Relaxed structures from a DFT study of Si on Ga's site at the Ga core of the Lomer edge dislocation in GaP (F-43m)

They can include metastable forms and reference structures, such as a clean host or a free molecule. Learned potentials proposed many of the starting structures, and made any amorphous part.

The defect in the dipole's cell (Ga279P280Si, charge +1), relaxed in r2SCAN:
560
Lattice="19.1433 -19.3605 -1.9294 19.1434 19.3605 1.9258 0 0 15.4207" pbc="T T T"
Ga 19.169 -17.301 -0.002
P 17.365 -15.868 -0.002
P 21.183 -15.918 -0.002
Ga 19.657 -11.772 -0.002
Ga 23.494 -11.806 -0.003
Ga 15.909 -11.672 -0.001
Ga 12.146 -11.509 -0.001
P 25.492 -10.457 -0.003
P 21.594 -10.39 -0.003
P 10.207 -10.256 0.001
P 14.078 -10.262 0
P 17.82 -10.336 -0.001
Ga 8.297 -6.409 -0.005
Ga 12.124 -6.42 -0.003
Ga 15.867 -6.302 -0.008
Ga 19.596 -6.225 -0.002
Ga 23.452 -6.21 -0.003
Ga 27.38 -6.126 -0.003
Ga 31.324 -6.126 -0.003
P 10.218 -5.156 -0.001
P 6.465 -5.016 -0.005
P 13.944 -5.01 -0.011
P 17.659 -4.842 0
P 21.469 -4.828 -0.002
P 25.356 -4.771 -0.003
P 33.348 -4.772 -0.003
P 29.352 -4.657 -0.003
Ga 8.981 -1.181 0.007
Ga 11.398 -1.152 -0.002
Ga 5.317 -0.788 0.002
Ga 15.097 -0.788 0.005
Ga 1.467 -0.714 0
Ga 18.95 -0.715 -0.001
Ga 22.832 -0.67 -0.002
Ga 35.871 -0.67 -0.003
Ga 26.783 -0.576 -0.003
Ga 31.921 -0.575 -0.003
P 18.787 -18.647 1.926
Ga 21.396 -14.551 1.926
Ga 17.583 -14.508 1.926
P 23.406 -13.202 1.925
P 19.542 -13.138 1.926
P 15.836 -12.995 1.927
Ga 10.207 -8.963 1.926
Ga 14.069 -8.968 1.926
Ga 17.82 -8.992 1.924
Ga 21.6 -9 1.925
Ga 25.486 -9.025 1.925
P 8.277 -7.697 1.924
P 12.143 -7.703 1.927
P 15.941 -7.616 1.922
P 19.69 -7.592 1.926
P 23.531 -7.614 1.925
P 27.418 -7.564 1.925
Ga 10.208 -3.876 1.928
Ga 6.572 -3.713 1.927
Ga 13.838 -3.709 1.925
Ga 17.47 -3.483 1.927
Ga 21.289 -3.454 1.925
Ga 25.225 -3.373 1.925
Ga 33.479 -3.373 1.924
Ga 29.352 -3.224 1.925
P 8.451 -2.427 1.928
P 11.962 -2.422 1.91
P 4.915 -2.127 1.928
P 15.499 -2.127 1.928
P 19.286 -2.064 1.926
P 23.145 -2.033 1.925
P 35.558 -2.033 1.924
P 27.153 -1.928 1.925
P 31.551 -1.928 1.924
Ga 7.857 1.838 1.93
Ga 12.548 1.841 1.933
Ga 3.884 2.015 1.928
Ga 16.529 2.015 1.927
Ga 20.39 2.06 1.926
Ga 24.175 2.119 1.926
Ga 34.528 2.119 1.924
Ga 27.701 2.575 1.925
Ga 31.001 2.574 1.925
P 10.206 2.987 1.928
P 5.989 3.332 1.927
P 14.421 3.328 1.926
P 18.373 3.44 1.926
P 22.193 3.493 1.926
P 25.758 3.771 1.925
P 32.944 3.771 1.925
P 29.351 4.121 1.925
Ga 8.269 7.418 1.927
Ga 12.146 7.418 1.927
Ga 16.06 7.548 1.923
Ga 19.901 7.587 1.925
Ga 23.649 7.69 1.926
Ga 27.411 7.852 1.926
P 10.208 8.882 1.926
P 14.066 8.902 1.926
P 17.962 8.965 1.924
P 21.737 9.023 1.925
P 25.481 9.1 1.927
Ga 19.964 13.136 1.926
Ga 23.689 13.054 1.923
Ga 16.109 13.15 1.926
P 18.091 14.533 1.926
P 21.902 14.52 1.925
Ga 19.169 -17.301 3.853
P 17.366 -15.868 3.853
P 21.184 -15.919 3.853
Ga 19.654 -11.768 3.853
Ga 23.494 -11.806 3.853
Ga 15.908 -11.67 3.854
Ga 12.146 -11.506 3.854
P 25.492 -10.457 3.853
P 21.593 -10.389 3.853
P 10.207 -10.252 3.854
P 14.077 -10.259 3.853
P 17.816 -10.331 3.853
Ga 8.295 -6.41 3.854
Ga 12.12 -6.413 3.854
Ga 15.87 -6.305 3.853
Ga 19.595 -6.222 3.853
Ga 23.452 -6.21 3.852
Ga 27.38 -6.126 3.852
Ga 31.324 -6.126 3.852
P 10.21 -5.156 3.854
P 6.46 -5.02 3.854
P 13.951 -5.017 3.853
P 17.658 -4.84 3.853
P 21.47 -4.828 3.853
P 25.356 -4.771 3.852
P 33.348 -4.772 3.852
P 29.352 -4.657 3.852
Ga 8.994 -1.183 3.854
Ga 11.415 -1.182 3.854
Ga 5.319 -0.788 3.854
Ga 15.093 -0.786 3.853
Ga 1.466 -0.714 3.855
Ga 18.949 -0.714 3.853
Ga 22.832 -0.67 3.853
Ga 35.87 -0.67 3.852
Ga 26.783 -0.576 3.852
Ga 31.92 -0.576 3.852
P 7.424 0.517 3.854
P 12.988 0.516 3.854
P 3.518 0.668 3.855
P 16.896 0.667 3.853
P 20.771 0.714 3.853
P 24.657 0.785 3.853
P 34.046 0.785 3.851
P 28.231 1.294 3.852
P 30.471 1.294 3.852
Ga 10.207 4.458 3.854
Ga 6.151 4.717 3.854
Ga 14.261 4.716 3.854
Ga 18.162 4.808 3.854
Ga 21.976 4.853 3.854
Ga 25.659 5.093 3.853
Ga 33.043 5.092 3.852
Ga 29.351 5.367 3.853
P 8.248 5.971 3.854
P 12.167 5.971 3.854
P 16.15 6.155 3.854
P 20.015 6.221 3.854
P 23.722 6.367 3.854
P 27.418 6.572 3.853
P 31.284 6.572 3.853
Ga 10.209 10.328 3.854
Ga 14.074 10.335 3.854
Ga 17.957 10.356 3.853
Ga 21.735 10.365 3.852
Ga 25.492 10.397 3.851
P 16.028 11.746 3.854
P 23.613 11.739 3.851
P 12.142 11.796 3.854
P 19.866 11.766 3.853
Ga 18.272 15.907 3.853
Ga 22.089 15.876 3.854
P 20.273 17.296 3.853
P 18.788 -18.647 5.781
Ga 21.397 -14.552 5.78
Ga 17.584 -14.508 5.78
P 23.408 -13.203 5.781
P 19.543 -13.138 5.78
P 15.837 -12.995 5.78
Ga 10.207 -8.963 5.782
Ga 14.069 -8.968 5.781
Ga 17.82 -8.992 5.782
Ga 21.6 -8.999 5.78
Ga 25.486 -9.025 5.78
Ga 29.352 -9.032 5.779
P 8.277 -7.697 5.784
P 12.143 -7.703 5.78
P 15.941 -7.616 5.784
P 19.69 -7.591 5.78
P 23.531 -7.614 5.78
P 27.418 -7.563 5.78
Ga 10.208 -3.876 5.78
Ga 6.572 -3.713 5.782
Ga 13.839 -3.709 5.782
Ga 17.47 -3.483 5.779
Ga 21.289 -3.454 5.78
Ga 25.225 -3.373 5.78
Ga 33.479 -3.373 5.78
Ga 29.352 -3.224 5.78
P 8.451 -2.427 5.78
P 11.962 -2.422 5.798
P 4.915 -2.127 5.782
P 15.499 -2.127 5.778
P 19.286 -2.064 5.78
P 23.145 -2.033 5.78
P 35.558 -2.033 5.779
P 27.153 -1.928 5.78
P 31.551 -1.928 5.78
Ga 7.857 1.838 5.778
Ga 12.548 1.84 5.775
Ga 3.884 2.015 5.782
Ga 16.529 2.015 5.779
Ga 20.39 2.059 5.78
Ga 24.175 2.118 5.781
Ga 34.528 2.118 5.779
Ga 27.701 2.574 5.78
Ga 31.001 2.574 5.78
P 10.206 2.987 5.78
P 5.989 3.332 5.782
P 14.421 3.327 5.782
P 18.373 3.44 5.781
P 22.193 3.492 5.781
P 25.758 3.771 5.78
P 32.944 3.77 5.78
P 29.351 4.12 5.78
Ga 8.269 7.419 5.781
Ga 12.147 7.418 5.781
Ga 16.061 7.549 5.784
Ga 19.903 7.589 5.781
Ga 23.652 7.694 5.78
Ga 27.412 7.855 5.78
P 10.208 8.883 5.782
P 14.066 8.902 5.782
P 17.962 8.966 5.783
P 21.739 9.026 5.781
P 25.484 9.105 5.78
Ga 19.963 13.136 5.781
Ga 23.686 13.052 5.78
Ga 16.108 13.15 5.781
P 18.089 14.532 5.781
P 21.899 14.519 5.78
Ga 19.171 -17.301 7.708
P 17.367 -15.868 7.708
P 21.186 -15.919 7.708
Ga 19.657 -11.772 7.707
Ga 23.494 -11.805 7.707
Ga 15.909 -11.672 7.708
Ga 12.146 -11.509 7.708
P 25.493 -10.457 7.708
P 21.594 -10.389 7.707
P 10.207 -10.256 7.707
P 14.078 -10.262 7.707
P 17.82 -10.336 7.707
Ga 8.297 -6.409 7.714
Ga 12.124 -6.421 7.71
Ga 15.868 -6.302 7.714
Ga 19.596 -6.225 7.707
Ga 23.452 -6.21 7.708
Ga 27.38 -6.126 7.707
Ga 31.324 -6.126 7.707
P 10.218 -5.156 7.709
P 6.465 -5.016 7.713
P 13.944 -5.01 7.717
P 17.659 -4.842 7.706
P 21.469 -4.828 7.708
P 25.356 -4.771 7.707
P 33.348 -4.771 7.707
P 29.352 -4.657 7.707
Ga 8.982 -1.181 7.701
Ga 11.399 -1.152 7.709
Ga 5.317 -0.788 7.707
Ga 15.097 -0.788 7.701
Ga 1.467 -0.714 7.71
Ga 18.95 -0.715 7.707
Ga 22.832 -0.67 7.708
Ga 35.871 -0.67 7.707
Ga 26.783 -0.576 7.708
Ga 31.921 -0.576 7.707
P 7.42 0.522 7.709
P 12.992 0.52 7.706
P 3.517 0.669 7.71
P 16.896 0.668 7.708
P 20.771 0.714 7.708
P 24.657 0.785 7.708
P 34.046 0.785 7.707
P 28.231 1.294 7.707
P 30.471 1.294 7.707
Ga 10.208 4.462 7.701
Ga 6.153 4.715 7.709
Ga 14.252 4.703 7.715
Ga 18.16 4.807 7.709
Ga 21.974 4.853 7.708
Ga 25.659 5.092 7.707
Ga 33.043 5.092 7.707
Ga 29.351 5.367 7.707
P 8.248 5.971 7.709
P 12.166 5.97 7.71
P 16.143 6.147 7.714
P 20.013 6.22 7.709
P 23.722 6.367 7.707
P 27.418 6.572 7.707
P 31.284 6.572 7.706
Ga 14.074 10.336 7.709
Ga 17.959 10.359 7.709
Ga 21.736 10.365 7.709
Ga 25.492 10.397 7.709
P 16.028 11.746 7.709
P 23.614 11.739 7.709
P 12.142 11.797 7.709
P 19.868 11.768 7.709
Ga 18.272 15.907 7.708
Ga 22.089 15.876 7.708
P 20.273 17.296 7.708
P 18.796 -18.647 9.636
Ga 21.397 -14.552 9.635
Ga 17.584 -14.508 9.635
P 23.407 -13.202 9.635
P 19.543 -13.139 9.635
P 15.837 -12.996 9.636
Ga 10.206 -8.97 9.636
Ga 14.072 -8.974 9.636
Ga 17.826 -8.999 9.635
Ga 21.601 -9 9.635
Ga 25.486 -9.025 9.635
Ga 29.352 -9.031 9.635
P 8.273 -7.708 9.634
P 12.143 -7.712 9.634
P 15.947 -7.627 9.634
P 19.692 -7.593 9.635
P 23.532 -7.614 9.635
P 27.418 -7.563 9.635
Ga 10.196 -3.901 9.645
Ga 6.573 -3.714 9.644
Ga 17.478 -3.492 9.634
Ga 21.29 -3.455 9.636
Ga 25.225 -3.373 9.635
Ga 33.48 -3.373 9.635
Ga 29.353 -3.225 9.635
P 8.464 -2.428 9.632
P 4.922 -2.124 9.638
P 15.505 -2.131 9.629
P 19.286 -2.065 9.635
P 23.144 -2.033 9.636
P 35.56 -2.033 9.635
P 27.152 -1.928 9.635
P 31.552 -1.928 9.635
Ga 7.866 1.841 9.631
Ga 12.515 1.83 9.624
Ga 3.888 2.015 9.636
Ga 16.524 2.012 9.634
Ga 20.387 2.059 9.635
Ga 24.173 2.118 9.635
Ga 34.529 2.119 9.634
Ga 27.7 2.574 9.635
Ga 31.001 2.574 9.635
P 10.203 2.992 9.634
P 5.994 3.33 9.639
P 18.368 3.439 9.637
P 22.191 3.492 9.636
P 25.757 3.771 9.635
P 32.944 3.77 9.634
P 29.351 4.121 9.634
Ga 8.27 7.419 9.636
Ga 12.145 7.42 9.636
Ga 16.062 7.552 9.637
Ga 19.901 7.588 9.636
Ga 23.649 7.69 9.635
Ga 27.411 7.852 9.634
P 10.207 8.884 9.637
P 14.066 8.903 9.637
P 17.963 8.968 9.637
P 21.738 9.024 9.635
P 25.481 9.1 9.634
Ga 19.965 13.137 9.636
Ga 23.689 13.054 9.638
Ga 16.109 13.151 9.637
P 18.091 14.533 9.636
P 21.902 14.52 9.636
Ga 13.856 -3.718 9.657
P 11.955 -2.417 9.679
P 14.404 3.308 9.651
Ga 19.171 -17.301 11.564
P 17.367 -15.868 11.563
P 21.186 -15.919 11.563
Ga 19.657 -11.772 11.563
Ga 23.495 -11.805 11.563
Ga 15.91 -11.673 11.564
Ga 12.147 -11.51 11.564
P 25.493 -10.457 11.563
P 21.594 -10.39 11.563
P 10.207 -10.257 11.564
P 14.078 -10.264 11.564
P 17.82 -10.336 11.564
Ga 8.287 -6.429 11.565
Ga 12.122 -6.432 11.564
Ga 15.884 -6.321 11.564
Ga 19.599 -6.227 11.563
Ga 23.453 -6.21 11.563
Ga 27.381 -6.126 11.563
Ga 31.324 -6.126 11.563
P 10.207 -5.179 11.565
P 6.461 -5.026 11.565
P 13.957 -5.04 11.564
P 17.661 -4.844 11.563
P 21.471 -4.829 11.563
P 25.356 -4.771 11.563
P 33.348 -4.771 11.563
P 29.352 -4.657 11.563
Si 11.469 -1.265 11.564
Ga 9.01 -1.222 11.564
Ga 5.339 -0.791 11.565
Ga 15.111 -0.817 11.563
Ga 1.477 -0.714 11.565
Ga 18.946 -0.719 11.563
Ga 22.83 -0.671 11.563
Ga 35.875 -0.67 11.562
Ga 26.782 -0.576 11.563
Ga 31.922 -0.576 11.562
P 12.93 0.45 11.564
P 7.477 0.515 11.565
P 3.537 0.668 11.565
P 16.883 0.668 11.563
P 20.765 0.714 11.563
P 24.654 0.785 11.563
P 34.049 0.785 11.562
P 28.231 1.294 11.562
P 30.471 1.294 11.562
Ga 10.208 4.463 11.564
Ga 6.153 4.718 11.565
Ga 14.255 4.715 11.564
Ga 18.159 4.807 11.564
Ga 21.974 4.853 11.563
Ga 25.658 5.092 11.563
Ga 33.043 5.091 11.562
Ga 29.351 5.366 11.562
P 8.248 5.972 11.565
P 12.165 5.973 11.564
P 16.147 6.153 11.564
P 20.013 6.22 11.564
P 23.721 6.366 11.563
P 27.417 6.571 11.562
P 31.284 6.571 11.562
Ga 14.074 10.336 11.564
Ga 17.958 10.359 11.564
Ga 21.734 10.363 11.563
Ga 25.488 10.39 11.562
P 16.028 11.746 11.564
P 23.612 11.736 11.563
P 12.142 11.797 11.564
P 19.867 11.768 11.564
Ga 18.274 15.907 11.564
Ga 22.092 15.876 11.564
P 20.277 17.297 11.564
P 11.954 -2.417 13.45
P 18.788 -18.647 13.491
Ga 21.397 -14.552 13.491
Ga 17.584 -14.509 13.491
P 23.408 -13.203 13.49
P 19.543 -13.139 13.491
P 15.837 -12.996 13.492
Ga 10.206 -8.97 13.493
Ga 14.072 -8.974 13.492
Ga 17.826 -8.999 13.492
Ga 21.601 -9 13.491
Ga 25.486 -9.025 13.491
Ga 29.352 -9.032 13.491
P 8.273 -7.708 13.495
P 12.143 -7.712 13.494
P 15.947 -7.627 13.493
P 19.691 -7.593 13.492
P 23.532 -7.614 13.49
P 27.418 -7.564 13.49
Ga 10.196 -3.901 13.485
Ga 6.572 -3.714 13.485
Ga 13.856 -3.717 13.471
Ga 17.478 -3.492 13.493
Ga 21.29 -3.455 13.491
Ga 25.225 -3.373 13.49
Ga 33.48 -3.373 13.49
Ga 29.353 -3.224 13.49
P 8.463 -2.428 13.497
P 4.922 -2.124 13.492
P 15.505 -2.131 13.498
P 19.286 -2.065 13.492
P 23.144 -2.032 13.491
P 35.56 -2.032 13.49
P 27.153 -1.928 13.49
P 31.552 -1.928 13.49
Ga 7.866 1.841 13.498
Ga 12.515 1.829 13.505
Ga 3.888 2.015 13.494
Ga 16.524 2.012 13.493
Ga 20.387 2.059 13.491
Ga 24.173 2.118 13.491
Ga 34.529 2.119 13.489
Ga 27.7 2.574 13.49
Ga 31.001 2.574 13.49
P 10.203 2.992 13.495
P 5.994 3.33 13.49
P 14.404 3.308 13.477
P 18.368 3.439 13.49
P 22.19 3.492 13.491
P 25.757 3.771 13.49
P 32.945 3.77 13.49
P 29.351 4.12 13.49
Ga 8.27 7.419 13.493
Ga 12.145 7.42 13.493
Ga 16.062 7.552 13.491
Ga 19.901 7.587 13.491
Ga 23.649 7.69 13.491
Ga 27.411 7.851 13.49
P 10.207 8.884 13.492
P 14.066 8.903 13.492
P 17.963 8.968 13.491
P 21.738 9.024 13.491
P 25.481 9.1 13.491
Ga 23.682 13.048 13.491
Ga 19.963 13.136 13.491
Ga 16.109 13.151 13.492
P 18.09 14.533 13.491
P 21.9 14.52 13.491
P 7.42 0.522 15.421
P 12.992 0.52 15.422
P 3.517 0.669 15.421
P 16.896 0.668 15.419
P 20.771 0.714 15.419
P 24.657 0.786 15.419
P 34.046 0.786 15.417
P 28.231 1.294 15.418
P 30.471 1.294 15.418
Ga 10.208 4.462 15.428
Ga 6.153 4.715 15.42
Ga 14.252 4.703 15.413
Ga 18.159 4.806 15.418
Ga 21.974 4.852 15.419
Ga 25.658 5.092 15.418
Ga 33.043 5.091 15.418
Ga 29.351 5.366 15.418
P 8.248 5.971 15.42
P 12.166 5.97 15.419
P 16.143 6.147 15.414
P 20.013 6.219 15.418
P 23.721 6.366 15.418
P 27.417 6.571 15.418
P 31.284 6.571 15.418
Ga 14.074 10.336 15.419
Ga 17.958 10.358 15.419
Ga 21.734 10.363 15.418
Ga 25.488 10.39 15.419
P 16.028 11.746 15.419
P 23.612 11.736 15.418
P 12.142 11.797 15.42
P 19.867 11.767 15.419
Ga 18.274 15.907 15.419
Ga 22.092 15.876 15.418
P 20.277 17.297 15.418
